Compound & Symmetry & Case & Theory & Remark & Average DOS within approximately ±0.2 eV of the Fermi level [states/eV per atom] \\
\hline
TaHfTiGe$_{6}$ & P2 & - & PBEsol & - & 0.302 \\
La$_{4}$Se$_{3}$S & Pm-3m & at the lattice parameters of Y$_{4}$Se$_{3}$S & PBEsol & doubtful: the k-mesh, or the interpolation on it, may be too coarse & 0.423 \\